{"compound": "Mn2Co4Ga2C", "system": "(101) film, about 8 Å thick (on the ordered crystal's own axes)", "method": "r²SCAN", "total magnetic moment per atom [Bohr magnetons per atom]": 1.33}
{"compound": "Pd4Au3Sn2", "space_group": "C2/m, no. 12", "system": "(010)-oriented surface, 6.2 Å film", "method": "r²SCAN+D3(BJ)", "calculated band gap E_g [eV]": 0.00}
{"compound": "TaNbSn", "space_group": "I4mm, no. 107", "system": "(100)-oriented surface, 3.5 Å film", "method": "r²SCAN", "surface energy per unit area [J m-2]": 2.07}
{"compound": "Pt2S3", "space_group": "R-3m, no. 166", "method": "rVV10", "density of states within about 0.4 eV of the Fermi energy [states/eV per atom]": 0.273}
{"compound": "ordered Zr0.5Ti0.5FeH", "space_group": "C2/m, no. 12", "method": "r²SCAN+rVV10", "remark": "doubtful: a missing or small moment may come from starting with too little spin, or none", "ΔH_f [eV per atom]": -0.14}
{"compound": "TiRu2Ni2Al3", "space_group": "Cm", "system": "Mo substituting for Ti, 1 in 4", "method": "rMS-RPBEl", "remark": "doubtful: it includes the strain energy of another functional's geometry", "energy of substitution [eV]": 2.18}
{"compound": "ordered Ta0.5Nb0.5W0.5Mo0.5", "space_group": "F-43m, no. 216", "system": "(110)-oriented surface, 9.1 Å film", "method": "rMS-RPBEl", "remark": "doubtful: it includes the strain energy of another functional's geometry", "surface energy per unit area [J m-2]": 2.84}
{"compound": "ordered Hf0.5Zr0.5SeH2", "space_group": "Pm, no. 6", "method": "HSE06", "mixing enthalpy with respect to R3m HfSeH2 and R3m ZrSeH2 [meV atom⁻¹]": -0.574}
{"compound": "alpha-quartz GeO2", "space_group": "P3221, no. 154", "method": "HSE06", "ΔH_f [eV per atom]": -1.74, "experiment": "formation enthalpy -537.6 kJ/mol (hexagonal)"}
{"compound": "CaGaI3", "space_group": "C2/m, no. 12", "system": "(110)-oriented surface, 19.4 Å film", "method": "r²SCAN", "electron affinity [eV]": 2.67}
{"compound": "ZrIn6", "space_group": "Fm-3m, no. 225", "system": "neutral H interstitial, 28-atom cell", "method": "r²SCAN+rVV10", "density of states within about 0.4 eV of the Fermi energy [states/eV per atom]": 0.489}
{"compound": "CoGa2Al6", "space_group": "P31m", "system": "neutral Ga vacancy, 54-atom cell, from the pure elements", "method": "SevenNet-l3i5 (machine-learned potential)", "ΔE_f [eV]": 0.92}
{"compound": "Ti4AlSiC2", "space_group": "P-6m2, no. 187", "system": "neutral Ti vacancy (site 1 of 2), 32-atom cell", "method": "HISS", "density of states within about 0.4 eV of the Fermi energy [states/eV per atom]": 0.297}
{"compound": "Mo4S2Te3Se3", "space_group": "Pm", "method": "HSE06", "calculated band gap E_g [eV]": 1.06}
{"compound": "Zn3Se2Te", "space_group": "C222, no. 21", "system": "Fe-on-Zn substitution (next to 3 Se and 1 Te), 1 in 12", "method": "r²SCAN", "calculated width of the largest electronic gap close to E_F [eV]": 0.831, "calculated E_gap (HOMO-LUMO) [eV]": 0.831}
{"compound": "La2Y3", "space_group": "R-3m", "system": "(0001) surface, 14.5 Å film", "method": "GGA-PBEsol", "E_vac − E_F [eV]": 3.55}